Calculated properties

gas-phase oxidative addition MoCp(CO)(NO) + CH3CH2I → Mo(C2H5)CpI(CO)(NO)
functional: transition-state theory with Eckart tunneling on PBE0-D3(BJ)//ωB97X-D3(BJ) (ωB97X-V for some structures)
remark: the same calculation in ωB97M-V missed its lab check on rates; may be far slower at low pressure; backside and radical paths weren't searched
log10(k∞/cm³ molecule⁻¹ s⁻¹) at 100 °C: -15.3
log10(k∞/cm³ molecule⁻¹ s⁻¹) at 200 °C: -15.4
log10(k∞/cm³ molecule⁻¹ s⁻¹) at 300 °C: -15.4
log10(k∞/cm³ molecule⁻¹ s⁻¹) at 400 °C: -15.4

substitutional F at the O site in amorphous InGaZnO4 quenched at 270 K/ps, O site with Ga–O = 1.82 Å and In–O = 2.13, 2.18 Å before defect formation, EF = E_CBM, chemical potentials from ½F2 and ½O2
functional: r²SCAN
remark: a learned potential made the glass; not checked against measurements; one site in one model; in a larger cell the conduction band may take its electrons
charged-state formation energy (q = -1): 0.09 eV

p(2×1)-O/Mo(110) (0.5 ML, threefold hollow), O atom (in CH3O3S; bonded to S, and to 2 Mo of the surface) of reacted MeSO3H (split into CH3O3S (on Mo) and H (on O)), coverage = 0.89/nm2
functional: r2SCAN+rVV10
remark: other products may be lower
O–S bond length: 1.52 Å
shortest O–Mo bond length to the surface: 2.24 Å
longest adsorbate–surface O–Mo bond: 2.34 Å
height z (z = 0 at the top heavy atom of the adsorbate-free surface): 0.8 Å

gallium zinc oxide (amorphous, 2 Ga per 1 Zn), O atom (bonded to 1 Ga and 2 Zn; 3.62 Å from the defect) at interstitial H (charge -1; as H on metal; nearest metals Ga at 1.7 Å, Ga at 1.8 Å, Ga at 3.2 Å, Ga at 3.3 Å and Ga at 3.6 Å)
functional: LAK on r2SCAN geometries
remark: such values missed their lab check; a learned potential made the glass; usually not the lowest form at this charge; includes a lasting rearrangement of the glass
NQCC C_Q for ¹⁷O: 4.57 MHz

V2Al5Ge5 (Cmcm, #63), after r2SCAN structural relaxation, unit cell with a < c < b
functional: r2SCAN+SOC
specific Sharvin conductance, (111) plane: 0.229 ×10¹⁵ S/m²

gas-phase abstraction Ir(MeCp)(chd) + NH2 → Ir(cyclo[C(CH2)CHCHCHCH])(chd) + NH3, chd: 1,3-cyclohexadiene
functional: ωB97X-D3(BJ)
ΔrS(298 K, 1 bar): -1.0 J/(mol K)
reaction zero-point energy change ΔE_ZPE: 3.8 kJ/mol

HfO2:Ba (Pca2₁, 3.12% cation-site substitution, 1.56% of O sites vacant for charge balance), zero stress, single Hf31BaO63 SQS, homogeneous polarization switching via the tetragonal phase
functional: LDA
remark: the same calculation in r2SCAN+rVV10 missed its lab check; real films switch at far lower fields
Ec,int from the path's maximum slope, forward direction: 15.2 MV/cm
Ec,int from the path's maximum slope, backward direction: 9.0 MV/cm

quartz (SiO2) (P3221, #154), F_O–C_Si center, most stable configuration of each charge state
functional: DD-r2SCAN
remark: its two charges lie on unlike sites or axes; not checked against measurements
(-/0) CTL above the VBM: 8.48 eV

dissociative electron attachment to gas-phase AsOF3 yielding AsOF2⁻ + F
functional: ωB97M-V//ωB97X-D3(BJ)
remark: not checked against measurements
thermochemical threshold at 0 K: 0.16 eV

Si, Sc_Si, charge 0, spin 1/2, about Cs symmetry, nucleus: Sc with 4 Si at 2.61 to 2.67 Å, part of the defect, 2.67 Å from the atom with the most spin
functional: HSE
remark: transition-metal guests' couplings missed their lab check; sensitive to the k-mesh; rough, as it's sensitive to the k-mesh
scandium-45 isotropic hyperfine constant: 36.7 MHz
anisotropic hyperfine constant b of ⁴⁵Sc (A∥ = a + 2b): 24.4 MHz

HfSi2 (Cmcm, #63), Si_Hf
functional: PBEsol + defect scattering theory
remark: not checked against measurements
direction-averaged residual resistivity per atomic percent in the dilute limit: 17.5 μΩ cm per at.%

β-Si3N4 (P63/m), O on N's site next to Si on N's site, charge -2, C1 symmetry, atom: the defect's O, with 2 Si as neighbours
functional: r²SCAN
on-site IFC along the stiffest principal axis (rest of the lattice fixed): 53.2 eV/Å²
on-site IFC (intermediate axis, other atoms fixed): 16.5 eV/Å²
minimum principal value of the onsite force-constant tensor Φii (all other atoms clamped): 9.45 eV/Å²

reactant complex of the gas-phase abstraction Ni(EtCp)2 + OH → Ni(cyclo[C(CHCH3)CHCHCHCH])(EtCp) + H2O, multiplicity = 2
functional: PBE0-D3(BJ)//ωB97X-D3(BJ)
remark: not checked against measurements
ΔH_298 with respect to the isolated reactants: -110.2 kJ/mol

scandium-doped wurtzite ZnO (4.17% of the cation sites) with 2.08% compensating cation vacancies, relaxed lattice parameters and positions (zero stress), one Zn45Sc2O48 SQS, no configurational averaging
functional: r2SCAN+rVV10
volume per cation site: 23.47 Å³
c/a lattice parameter ratio: 1.587
mean dimensionless internal parameter, u: 0.3853

gaseous AgCl(vtms), vtms: vinyltrimethylsilane
functional: PBE0-D3(BJ)
R(Ag-Cl), central atom-ligand: 2.280 Å
minimum Ag-C distance from the central atom to a ligand: 2.252 Å
r_max(Ag–C), central atom to ligand: 2.255 Å
IAO partial charge of the central Ag atom: 0.64 e
net atomic charge of the central silver atom by Bader partitioning: 0.48 e

gaseous CClI, name: chloroiodomethylene
functional: ωB97M-V//ωB97X-D3(BJ)
VIE: 9.27 eV
ionization energy (adiabatic): 8.59 eV

V_O defect in amorphous In-Ga oxide, In/Ga = 1/2, 180-atom supercell, sample 3, EF at the CBM, referenced to ½O2
functional: DD-PBE0
remark: a learned potential made the glass; not checked against measurements
formation energy of the energetically most favourable site, charge +2: 3.43 eV
formation energy of the energetically most favourable site, charge 0: 2.89 eV

indium gallium oxide (amorphous, 1 In per 1 Ga), O atom (neighbours Ga at 1.86 Å (which has 4 O), Ga at 1.90 Å (4 O), Ga at 1.92 Å (4 O); 2.61 Å from the defect) at an O vacancy (charge 0; the missing O was bonded to 2 In and 1 Ga; nearest metals In at 1.6 Å, In at 1.8 Å, Ga at 2.2 Å, Ga at 3.6 Å and Ga at 3.7 Å), 1 eV broadening applied, energy calibrant: measured ZnO peak
functional: LAK with a full core hole on r2SCAN geometries
remark: such values missed their lab check; a learned potential made the glass
oxygen K-edge XAS onset (0.25 Mb cross-section threshold): 533.08 eV
spectral centroid Ec of the oxygen K-edge absorption in the range 528 to 548 eV: 538.48 eV
O K-edge NEXAFS peak energy (sole peak): 535.3 eV

ScSi (Cmcm, #63), Si_i
functional: GGA-PBEsol
remark: not checked against measurements
effective defect formation energy in the stoichiometric compound at 300 °C: 2.95 eV

the second intermediate in the aqueous cleavage of the Si-Si bond of Si(SiH3)2(OH)-SiH3 (a cluster model of silicon) by HF, 1 further explicit water, etchant at 1 mol/L, associative path; at this point: with the bond broken and a new group on the center
functional: ωB97M-V/SMD//B3LYP-D4
Wiberg bond order between the central Si and the leaving Si: 0.03
intrinsic atomic orbital (IAO) charge on the Si center: 1.08 e
IAO partial charge of the leaving silicon atom: -0.24 e
Si-F WBO (newly formed bond): 0.59

parallel bilayer of MoSi2N4 midway between AbBcBbA BcCaCcB and AbBcBbA CaAbAaC stacking, planes listed from the bottom, A/B/C for anions, doped via symmetric top and back gates, Fermi-Dirac smearing of 300 K, atomic coordinates frozen
functional: r2SCAN+rVV10
remark: not checked against measurements
electronic free energy relative to AbBcBbA BcCaCcB stacking with 3×10¹³ electrons per cm²: 12.51 meV per unit cell

Al0.75Sc0.25N in the flat-layer P6_3/mmc-type hexagonal structure (planarity imposed), 8.33% of cation sites occupied by La, wz (0001) in-plane lattice, ε∥ = -1%, 1 SQS, Al32Sc12La4N48
functional: HSE06 on r2SCAN+rVV10 geometries
remark: not checked against measurements
top of the valence band relative to that in the wurtzite film after aligning at the anion sites: 0.67 eV
conduction band offset (this phase's CBM minus the wurtzite film's, aligned on the anions): -0.53 eV

tetragonal (P42/nmc) HfO2 with Sc on 3.12% of the cation sites and H on 1.56% of the anion sites, stress-free, one quasi-random Hf31ScO63H cell
functional: GGA-PBEsol
remark: not checked against measurements
mean optical dielectric constant: 5.20

a-In–Ga–Zn–O with cation ratio In:Ga:Zn = 2:2:1, Ga atom (bonded to 5 O at 1.90 to 2.02 Å), melt-quench model no. 3, without defects
functional: HSE06 on r2SCAN geometries
remark: such values missed their lab check; a learned potential made the glass
C_Q(⁷¹Ga): 10.2 MHz